DFT results

- body-centered cubic vanadium: DFT (r2SCAN) incompressibility 194 GPa; vs observed: bulk modulus = 157 GPa (adiabatic)
- Ca₃PbFe₁₂Ti₁₆O₄₈ (R3, rhombohedral): r²SCAN+U incompressibility 207 GPa
- erbium hafnate pyrochlore: DFT (r2SCAN) incompressibility 188 GPa
- K₄NiO₄ (P4₂/nmc, tetragonal): DFT (r2SCAN) incompressibility 43 GPa
- Sc₅Te₄Se (C2/m, monoclinic): DFT (r2SCAN) incompressibility 67 GPa
- TaGe (Pnma, orthorhombic): DFT (r2SCAN) incompressibility 182 GPa
- Ti5Hg2C3 (R-3m): DFT (PBEsol) incompressibility 157 GPa
- CaCu₂O₄ (I4₁/a, tetragonal): r²SCAN+U incompressibility 132 GPa
- LaTh₂As₃ (C2/m, monoclinic): r²SCAN+rVV10 incompressibility 96 GPa
- GdMnB₄ (Pbam, orthorhombic): DFT (r2SCAN) incompressibility 191 GPa
- (CS2)(S12) (R-3m): r²SCAN+rVV10 incompressibility 12 GPa
- MgIn₂GeN₄ (Pmn2₁, orthorhombic): r²SCAN+rVV10 incompressibility 152 GPa
- Hf₅BN₄ (I4/m, tetragonal): DFT (PBEsol) incompressibility 259 GPa
- NiTc₃O₈ (R3̄m, rhombohedral): r²SCAN+U+rVV10 incompressibility 83 GPa
- MnCoAl₅ (P4/mmm, tetragonal): DFT (r2SCAN) incompressibility 109 GPa
- Sr₃LaMn₂O₈ (Amm2, orthorhombic): DFT (r2SCAN) incompressibility 144 GPa
- Tb₂SeS (R3m, rhombohedral): DFT (r2SCAN) incompressibility 92 GPa
- SrSc₂S₄ (Pnma, orthorhombic): DFT (r2SCAN) incompressibility 75 GPa
- Zn₄TeSe₃ (R3m, rhombohedral): DFT (r2SCAN) incompressibility 60 GPa
- TaNbSe (P4/nmm, tetragonal): DFT (r2SCAN) incompressibility 64 GPa
- CuP10 (P-1): r²SCAN+rVV10 incompressibility 29 GPa
- Hf₂AgN (Cmcm, orthorhombic): DFT (r2SCAN) incompressibility 161 GPa
- Pd₃B (Pnma, orthorhombic): DFT (r2SCAN) incompressibility 192 GPa
- CsDyZnSe₃ (Cmcm, orthorhombic): r²SCAN+rVV10 incompressibility 30 GPa